[r²SCAN+rVV10] clean Ru(0001) surface, reaction MoO2Cl2 → MoO2Cl* + Cl* at a full inhibitor layer of bis(dimethylamino)dimethylsilane (bound by SiMe2(NMe2)2 → SiC6H17N2* + ½ H2; 1.9 per nm²), 1.57 nm² supercell (remark: not checked against measurements; the inhibitors move aside, over an unknown barrier): reaction energy (from the separated reactants to the adsorbed products) = -2.94 eV
[RPBE//rev-vdW-DF2] step in which adsorbed Mo(CH3)Cl4 and adsorbed H react to give adsorbed MoCl4 and adsorbed CH4 on Mo(321) (remark: this method puts whole depositions too far uphill): reaction energy (each species adsorbed separately) = -0.16 eV
[r²SCAN+rVV10] densified a-SiO2, reaction Si-O + H2O → Si-OH + H-O of one molecule with one Si-O bond, one site picked for a low-lying product, d(Si–O) = 1.64 Å, ∠Si–O–Si = 123°, attacked Si bound to 4 O, leaving O to 2 Si (remark: this method missed its lab check on reaction energies; the glass is a bond-switching model): reaction energy (from the free gas and the empty glass, negative if favourable) = -0.90 eV
[r²SCAN+rVV10//rev-vdW-DF2] breakdown of CCHCHC(C)CHC already adsorbed on rhodium (111) into CCHCHCCHC* and adsorbed C (remark: not checked against measurements; the slab's lower magnetic state isn't used): reaction energy (each species adsorbed separately) = -0.02 eV
[optB88-vdW//rev-vdW-DF2] reaction Ir(EtCp)(chd)* + O* → Ir(EtCp)* + cyclo[CH(O)CHCH2CH2CHCH]* on Ir(211), chd: 1,3-cyclohexadiene (remark: this method puts whole depositions too far uphill): reaction energy (each species adsorbed separately) = -0.04 eV